DFT results

According to DFT-r2SCAN, H interstitial near the amorphous Al2O3/amorphous InGa3Zn2O8 interface (3.0 Å inside a-InGa3Zn2O8 from interface 2, coordinated by 1 O (q = +1) or by 1 Ga and 1 In (q = -1)) (remark: one site in one model; a metastable level in HSE06; the glass itself may hold the carrier; not converged with the cell's size; the same calculation in HSE06 missed its lab check) has an ε(0/-1) − E_VBM, a-InGa3Zn2O8 of 0.20 eV.

According to HISS, missing O atom with 2 F atoms added, near the boundary of amorphous HfO2 on amorphous InGa3Zn2O8 (2.0 Å from interface 1 on the amorphous HfO2 side) (remark: one site in one model; includes a wider rearrangement of the stack; the same calculation in HSE06 missed its lab check) has an ε(+2/0) − E_VBM, a-InGa3Zn2O8 of 2.26 eV.